trigonal WMoSi₄C₆ (space group P3m1)
functional: r2SCAN
D(E) averaged from about 0.4 eV below to about 0.4 eV above E_F: 0.291 states/eV per atom

tetragonal Ti₄Ru₅Sn (space group P4/mmm)
functional: HISS
D(E) averaged from about 0.2 eV below to about 0.2 eV above E_F: 0.093 states/eV per atom